DFT results

Compound	Space group	Case	Method	d(Na–O) for the 4 closest O atoms [Å]	Spring constant along the Na–O axis for each of the 4 nearest O atoms [eV/Å²]	d(Na–Mg) for the 4 closest Mg atoms [Å]	Spring constant along the Na–Mg axis for each of the 4 nearest Mg atoms [eV/Å²]
MgO	Fm-3m	interstitial Na, charge +1	DFT-r2SCAN	1.96	12.0	2.16	5.8